Calculations on tetragonal Mn4Si7 in P-4c2, tetragonal (uniaxial strain ε = +1.6% along [001]) with r2SCAN (remark: without LO-TO splitting) yield an ω_max(Γ) of 543 1/cm.
Calculations on orthorhombic Zr3GeP in Cmcm, orthorhombic with r2SCAN (remark: without LO-TO splitting) yield an ω_max(Γ) of 466 1/cm.
Calculations on orthorhombic iron(III) vanadate in Cmmm, orthorhombic with PET-OMat-S (machine-learned potential) (remark: without LO-TO splitting) yield an ω_max(Γ) of 729 1/cm.
With r2SCAN+D3(BJ), we obtain for monoclinic XeC2O4F2 in C2/m, monoclinic (1.5 GPa) (remark: without LO-TO splitting) an ω_max(Γ) of 2383 1/cm.